Calculated properties

Calculations on the nickel–rhenium neutral-atom pair in isolation (lowest electronic state found, relative to the separate atoms) with scalar-relativistic Hartree-Fock (remark: not checked against measurements) yield a two-body interaction energy at 0.8 Å separation of 408.3 eV and a two-body interaction energy at 0.9 Å separation of 238.6 eV. Calculations on the silicon–copper neutral-atom pair in isolation (lowest electronic state found, relative to the separate atoms) with scalar-relativistic ωB97M-V (remark: not checked against measurements) yield a two-body interaction energy at 1.8 Å separation of -1.067 eV and a two-body interaction energy at 2 Å separation of -2.073 eV. With scalar-relativistic CCSD(T), we obtain for the cobalt–krypton neutral-atom pair in isolation (lowest electronic state found, relative to the separate atoms) (remark: not checked against measurements; less sure, as one determinant describes the pair poorly) a two-body interaction energy at 1.5 Å separation of 12.56 eV, a two-body interaction energy at 1.8 Å separation of 3.900 eV and a two-body interaction energy at 2.2 Å separation of 1.151 eV. With scalar-relativistic Hartree-Fock, we obtain for the niobium–tantalum neutral-atom pair in isolation (lowest electronic state found, relative to the separate atoms) (remark: not checked against measurements; lacks spin-orbit coupling, which matters here) a two-body interaction energy at 1.1 Å separation of 134.1 eV, a two-body interaction energy at 1.2 Å separation of 82.98 eV, a two-body interaction energy at 1.3 Å separation of 51.40 eV, a two-body interaction energy at 1.4 Å separation of 31.77 eV, a two-body interaction energy at 1.5 Å separation of 19.44 eV and a two-body interaction energy at 1.6 Å separation of 11.76 eV. Calculations on the aluminum–sulfur neutral-atom pair in isolation (lowest electronic state found, relative to the separate atoms) with scalar-relativistic r2SCAN (remark: not checked against measurements) yield a two-body interaction energy at 1.5 Å separation of 2.692 eV, a two-body interaction energy at 1.6 Å separation of -0.495 eV and a two-body interaction energy at 1.8 Å separation of -3.647 eV. Calculations on the vanadium–xenon neutral-atom pair in isolation (lowest electronic state found, relative to the separate atoms) with scalar-relativistic ωB97M-V (remark: not checked against measurements) yield a two-body interaction energy at 0.7 Å separation of 649.9 eV, a two-body interaction energy at 0.8 Å separation of 412.6 eV, a two-body interaction energy at 0.9 Å separation of 273.4 eV, a two-body interaction energy at 1 Å separation of 183.0 eV, a two-body interaction energy at 1.1 Å separation of 121.8 eV and a two-body interaction energy at 1.2 Å separation of 82.52 eV. With scalar-relativistic MP2, we obtain for the lithium–carbon neutral-atom pair in isolation (lowest electronic state found, relative to the separate atoms) (remark: not checked against measurements) a two-body interaction energy at 0.05 Å separation of 3906.6 eV, a two-body interaction energy at 0.07 Å separation of 2527.9 eV, a two-body interaction energy at 0.1 Å separation of 1550.2 eV, a two-body interaction energy at 0.125 Å separation of 1121.7 eV, a two-body interaction energy at 0.15 Å separation of 848.8 eV and a two-body interaction energy at 0.2 Å separation of 524.5 eV. With scalar-relativistic Hartree-Fock, we obtain for the titanium–lead neutral-atom pair in isolation (lowest electronic state found, relative to the separate atoms) (remark: not checked against measurements; lacks spin-orbit coupling, which matters here) a two-body interaction energy at 1.6 Å separation of 21.44 eV, a two-body interaction energy at 1.8 Å separation of 10.69 eV, a two-body interaction energy at 2 Å separation of 5.050 eV, a two-body interaction energy at 2.2 Å separation of 1.917 eV and a two-body interaction energy at 2.4 Å separation of 0.347 eV. With scalar-relativistic Hartree-Fock, we obtain for the beryllium–barium neutral-atom pair in isolation (lowest electronic state found, relative to the separate atoms) (remark: not checked against measurements) a two-body interaction energy at 0.125 Å separation of 10156.7 eV, a two-body interaction energy at 0.15 Å separation of 7420.8 eV, a two-body interaction energy at 0.2 Å separation of 4346.3 eV, a two-body interaction energy at 0.25 Å separation of 2720.4 eV, a two-body interaction energy at 0.3 Å separation of 1801.2 eV and a two-body interaction energy at 0.35 Å separation of 1258.4 eV. Calculations on the fluorine–gallium neutral-atom pair in isolation (lowest electronic state found, relative to the separate atoms) with scalar-relativistic MP2 (remark: not checked against measurements) yield a two-body interaction energy at 0.45 Å separation of 749.7 eV, a two-body interaction energy at 0.5 Å separation of 545.2 eV, a two-body interaction energy at 0.6 Å separation of 306.9 eV, a two-body interaction energy at 0.7 Å separation of 183.1 eV, a two-body interaction energy at 0.8 Å separation of 111.5 eV and a two-body interaction energy at 0.9 Å separation of 64.22 eV. Calculations on the beryllium–krypton neutral-atom pair in isolation (lowest electronic state found, relative to the separate atoms) with scalar-relativistic Hartree-Fock (remark: not checked against measurements) yield a two-body interaction energy at 1.4 Å separation of 9.945 eV, a two-body interaction energy at 1.5 Å separation of 7.169 eV, a two-body interaction energy at 1.6 Å separation of 5.317 eV, a two-body interaction energy at 1.8 Å separation of 3.212 eV, a two-body interaction energy at 2 Å separation of 2.151 eV and a two-body interaction energy at 2.2 Å separation of 1.511 eV. Calculations on an isolated pair of neutral Mg and Ga atoms (lowest electronic state found, relative to the separate atoms) with scalar-relativistic r2SCAN (remark: not checked against measurements) yield a two-body interaction energy at 1.8 Å separation of 3.320 eV, a two-body interaction energy at 2 Å separation of 1.464 eV, a two-body interaction energy at 2.2 Å separation of 0.298 eV, a two-body interaction energy at 2.4 Å separation of -0.277 eV and a two-body interaction energy at 2.6 Å separation of -0.515 eV. Calculations on an isolated pair of neutral P and Zn atoms (lowest electronic state found, relative to the separate atoms) with scalar-relativistic ωB97M-V (remark: not checked against measurements) yield a two-body interaction energy at 0.5 Å separation of 876.8 eV, a two-body interaction energy at 0.6 Å separation of 505.0 eV, a two-body interaction energy at 0.7 Å separation of 284.1 eV, a two-body interaction energy at 0.8 Å separation of 164.3 eV, a two-body interaction energy at 0.9 Å separation of 99.76 eV and a two-body interaction energy at 1 Å separation of 63.38 eV. Calculations on the iron–arsenic neutral-atom pair in isolation (lowest electronic state found, relative to the separate atoms) with scalar-relativistic LDA (remark: not checked against measurements) yield a two-body interaction energy at 1.2 Å separation of 34.32 eV, a two-body interaction energy at 1.3 Å separation of 20.08 eV, a two-body interaction energy at 1.4 Å separation of 10.61 eV, a two-body interaction energy at 1.5 Å separation of 4.675 eV, a two-body interaction energy at 1.6 Å separation of 0.998 eV and a two-body interaction energy at 1.8 Å separation of -2.438 eV. With scalar-relativistic CCSD(T), we obtain for the strontium–lanthanum neutral-atom pair in isolation (lowest electronic state found, relative to the separate atoms) (remark: not checked against measurements) a two-body interaction energy at 1 Å separation of 273.5 eV, a two-body interaction energy at 1.1 Å separation of 189.0 eV, a two-body interaction energy at 1.2 Å separation of 131.6 eV, a two-body interaction energy at 1.3 Å separation of 92.37 eV, a two-body interaction energy at 1.4 Å separation of 64.97 eV and a two-body interaction energy at 1.5 Å separation of 46.04 eV. Calculations on the Be–Be pair (neutral atoms, isolated) (lowest electronic state found, relative to the separate atoms) with scalar-relativistic CCSD(T) (remark: not checked against measurements) yield a two-body interaction energy at 0.6 Å separation of 43.28 eV, a two-body interaction energy at 0.7 Å separation of 29.74 eV, a two-body interaction energy at 0.8 Å separation of 21.75 eV, a two-body interaction energy at 0.9 Å separation of 16.41 eV, a two-body interaction energy at 1 Å separation of 12.45 eV and a two-body interaction energy at 1.1 Å separation of 9.359 eV. Calculations on an isolated pair of neutral Sc and Nb atoms (lowest electronic state found, relative to the separate atoms) with scalar-relativistic ωB97M-V (remark: not checked against measurements) yield a two-body interaction energy at 2 Å separation of -0.936 eV. With scalar-relativistic PBE0, we obtain for the hydrogen–sulfur neutral-atom pair in isolation (lowest electronic state found, relative to the separate atoms) (remark: not checked against measurements) a two-body interaction energy at 0.6 Å separation of 33.60 eV, a two-body interaction energy at 0.7 Å separation of 17.58 eV, a two-body interaction energy at 0.8 Å separation of 8.066 eV, a two-body interaction energy at 0.9 Å separation of 2.468 eV, a two-body interaction energy at 1 Å separation of -0.756 eV and a two-body interaction energy at 1.1 Å separation of -2.526 eV. With scalar-relativistic CCSD(T), we obtain for the cobalt–nickel neutral-atom pair in isolation (lowest electronic state found, relative to the separate atoms) (remark: not checked against measurements) a two-body interaction energy at 0.6 Å separation of 605.0 eV, a two-body interaction energy at 0.7 Å separation of 336.5 eV, a two-body interaction energy at 0.8 Å separation of 197.5 eV, a two-body interaction energy at 0.9 Å separation of 119.0 eV, a two-body interaction energy at 1.1 Å separation of 41.63 eV and a two-body interaction energy at 1.2 Å separation of 24.58 eV. With scalar-relativistic LDA, we obtain for the helium–barium neutral-atom pair in isolation (lowest electronic state found, relative to the separate atoms) (remark: not checked against measurements) a two-body interaction energy at 1.4 Å separation of 8.055 eV, a two-body interaction energy at 1.5 Å separation of 5.712 eV, a two-body interaction energy at 1.6 Å separation of 4.029 eV, a two-body interaction energy at 1.8 Å separation of 1.992 eV, a two-body interaction energy at 2 Å separation of 1.011 eV and a two-body interaction energy at 2.2 Å separation of 0.561 eV. With scalar-relativistic LDA, we obtain for the hydrogen–neon neutral-atom pair in isolation (lowest electronic state found, relative to the separate atoms) (remark: not checked against measurements) a two-body interaction energy at 1.2 Å separation of 1.540 eV, a two-body interaction energy at 1.3 Å separation of 1.101 eV, a two-body interaction energy at 1.4 Å separation of 0.776 eV, a two-body interaction energy at 1.5 Å separation of 0.538 eV, a two-body interaction energy at 1.6 Å separation of 0.365 eV and a two-body interaction energy at 1.8 Å separation of 0.153 eV. With scalar-relativistic ωB97M-V, we obtain for an isolated pair of neutral Al and Ag atoms (lowest electronic state found, relative to the separate atoms) (remark: not checked against measurements) a two-body interaction energy at 1.8 Å separation of 1.375 eV, a two-body interaction energy at 2 Å separation of -0.717 eV and a two-body interaction energy at 2.2 Å separation of -1.636 eV. Calculations on the yttrium–platinum neutral-atom pair in isolation (lowest electronic state found, relative to the separate atoms) with scalar-relativistic Hartree-Fock (remark: not checked against measurements; lacks spin-orbit coupling, which matters here) yield a two-body interaction energy at 1.8 Å separation of 3.462 eV and a two-body interaction energy at 2 Å separation of -0.206 eV. With scalar-relativistic ωB97M-V, we obtain for an isolated pair of neutral Ne and Ta atoms (lowest electronic state found, relative to the separate atoms) (remark: not checked against measurements; lacks spin-orbit coupling, which matters here) a two-body interaction energy at 2.4 Å separation of 0.356 eV, a two-body interaction energy at 2.6 Å separation of 0.210 eV, a two-body interaction energy at 2.8 Å separation of 0.120 eV and a two-body interaction energy at 3 Å separation of 0.063 eV. Calculations on the copper–gallium neutral-atom pair in isolation (lowest electronic state found, relative to the separate atoms) with scalar-relativistic LDA (remark: not checked against measurements) yield a two-body interaction energy at 2 Å separation of -2.676 eV. With scalar-relativistic r2SCAN, we obtain for the beryllium–titanium neutral-atom pair in isolation (lowest electronic state found, relative to the separate atoms) (remark: not checked against measurements; r2SCAN's free Ti atom has a configuration that isn't the lowest in CCSD(T)) a two-body interaction energy at 1.2 Å separation of 8.198 eV, a two-body interaction energy at 1.3 Å separation of 5.763 eV, a two-body interaction energy at 1.4 Å separation of 4.173 eV, a two-body interaction energy at 1.5 Å separation of 3.030 eV, a two-body interaction energy at 1.6 Å separation of 1.845 eV and a two-body interaction energy at 1.8 Å separation of 0.369 eV. Calculations on the helium–silicon neutral-atom pair in isolation (lowest electronic state found, relative to the separate atoms) with scalar-relativistic CCSD(T) (remark: not checked against measurements) yield a two-body interaction energy at 0.05 Å separation of 5836.2 eV, a two-body interaction energy at 0.07 Å separation of 3752.3 eV, a two-body interaction energy at 0.1 Å separation of 2258.2 eV, a two-body interaction energy at 0.125 Å separation of 1595.8 eV, a two-body interaction energy at 0.15 Å separation of 1178.0 eV and a two-body interaction energy at 0.2 Å separation of 705.7 eV. Calculations on an isolated pair of neutral Tc and Rh atoms (lowest electronic state found, relative to the separate atoms) with scalar-relativistic PBE0 (remark: not checked against measurements) yield a two-body interaction energy at 0.3 Å separation of 11331.9 eV, a two-body interaction energy at 0.35 Å separation of 7787.2 eV, a two-body interaction energy at 0.4 Å separation of 5386.4 eV, a two-body interaction energy at 0.45 Å separation of 3803.8 eV, a two-body interaction energy at 0.5 Å separation of 2778.3 eV and a two-body interaction energy at 0.6 Å separation of 1582.8 eV. With scalar-relativistic Hartree-Fock, we obtain for the nitrogen–tin neutral-atom pair in isolation (lowest electronic state found, relative to the separate atoms) (remark: not checked against measurements) a two-body interaction energy at 0.45 Å separation of 995.8 eV, a two-body interaction energy at 0.5 Å separation of 738.5 eV, a two-body interaction energy at 0.6 Å separation of 415.0 eV, a two-body interaction energy at 0.7 Å separation of 244.4 eV, a two-body interaction energy at 0.8 Å separation of 150.4 eV and a two-body interaction energy at 0.9 Å separation of 95.72 eV. Calculations on an isolated pair of neutral Ca and Sb atoms (lowest electronic state found, relative to the separate atoms) with scalar-relativistic LDA (remark: not checked against measurements) yield a two-body interaction energy at 0.25 Å separation of 10473.4 eV, a two-body interaction energy at 0.3 Å separation of 6863.6 eV, a two-body interaction energy at 0.35 Å separation of 4625.7 eV, a two-body interaction energy at 0.4 Å separation of 3246.8 eV, a two-body interaction energy at 0.45 Å separation of 2357.0 eV and a two-body interaction energy at 0.5 Å separation of 1763.5 eV. With scalar-relativistic PBE0, we obtain for the lithium–bromine neutral-atom pair in isolation (lowest electronic state found, relative to the separate atoms) (remark: not checked against measurements) a two-body interaction energy at 0.1 Å separation of 7369.5 eV, a two-body interaction energy at 0.125 Å separation of 5119.4 eV, a two-body interaction energy at 0.15 Å separation of 3708.9 eV, a two-body interaction energy at 0.2 Å separation of 2117.9 eV, a two-body interaction energy at 0.25 Å separation of 1324.4 eV and a two-body interaction energy at 0.3 Å separation of 893.3 eV. Calculations on an isolated pair of neutral Rb and Te atoms (lowest electronic state found, relative to the separate atoms) with scalar-relativistic Hartree-Fock (remark: not checked against measurements) yield a two-body interaction energy at 0.3 Å separation of 11256.7 eV, a two-body interaction energy at 0.35 Å separation of 7721.5 eV, a two-body interaction energy at 0.4 Å separation of 5350.7 eV, a two-body interaction energy at 0.45 Å separation of 3801.2 eV, a two-body interaction energy at 0.5 Å separation of 2795.2 eV and a two-body interaction energy at 0.6 Å separation of 1626.7 eV.